PBEsol gives ordered Ba0.5Sr0.5PdGe3 [Amm2] an average DOS within approximately ±0.4 eV of the Fermi level of 0.338 states/eV per atom, a GH of 38.43 GPa, an E_Hill of 99.49 GPa, a highest zone-center phonon frequency of the computed cell of 225.7 1/cm, a mixing energy relative to BaPdGe3 and SrPdGe3 in the I4mm structure of 1.340 meV atom⁻¹ and a Voigt-Reuss-Hill Poisson ratio ν_VRH of 0.295.
PET-OMAD-S (machine-learned potential) gives GaAl2PSb2 [P3m1] (+3.6% biaxial strain in the (0001) plane, other dimensions held) an E_strained − E_unstrained of 25.52 meV atom⁻¹ and an average of the two in-plane principal stresses (tension taken as positive) of 4.049 GPa.
vdW-DF-cx predicts that Hf2ZrS2Se4 [P3m1] has an average electron effective mass of 0.55 m₀.
PBE0@PBE gives ordered Si0.5Sn0.5 [P63mc] (at 1 GPa) a theoretical Eg of 1.41 eV.
HSE06 predicts that rutile lead dioxide has a theoretical Eg of 0.00 eV. In the lab, it shows an optical gap of 1.7 eV (β).
PBEsol predicts that Ca2Co3Cu [R-3m] (remark: without LO-TO splitting) has a highest phonon wavenumber at q = 0 (without LO–TO splitting) of 242 1/cm.
r2SCAN gives BaInAl [I4/mmm] (remark: without LO-TO splitting) a highest phonon wavenumber at q = 0 (without LO–TO splitting) of 203 1/cm.
r2SCAN gives PbHgZn2S4 [R3m] (on the lattice of CdHgZn2S4) a min. optical phonon freq. at Γ (imag. as negative) of -35.81 1/cm.